DFT results

The (011) surface of CsDyZnSe₃ (space group Cmcm) (Zn termination above Se, Se, Se and Cs, from the bulk band edges) was studied in r2SCAN+rVV10 (remark: 4f levels left out), where its VBM depth below vacuum equals 5.37 eV. Within hybrid DFT (HSE06), the (111) surface of BaBi₂O₆ (space group Fddd) (O termination above Ba, from the bulk band edges) is found to have a VBM depth below vacuum of 7.64 eV. Within r2SCAN+rVV10, the (102̄) surface of KHC₂O₄ (space group P2₁/c) (O termination above C, from the bulk band edges) is found to have a VBM depth below vacuum of 6.62 eV. The (0001) surface of WSeS (space group P3̄m1) (Se termination above W, Se and S, from the bulk band edges) was studied in r2SCAN+rVV10, where its VBM depth below vacuum equals 5.14 eV. The (110) surface of MgCd₇Te₈ (space group F4̄3m) (MgCd₃Te₄ termination above Cd₄Te₄, from the bulk band edges) was studied in r2SCAN+rVV10, where its VBM depth below vacuum equals 5.59 eV. Within r2SCAN+rVV10, the (221) surface of cubic perovskite CsGeBr₃ (CsBr termination above GeBr₂, from the bulk band edges) is found to have a VBM depth below vacuum of 3.87 eV. The (111̄) surface of beta-Cu₂P₂O₇ (space group C2/m) (O termination above O, from the bulk band edges) was studied in DFT (r2SCAN), where its VBM depth below vacuum equals 8.15 eV. Within DFT (r2SCAN), the (001) surface of Sr₃CuRhO₆ (space group C2/c) (Sr termination above O, from the bulk band edges) is found to have a VBM depth below vacuum of 2.94 eV.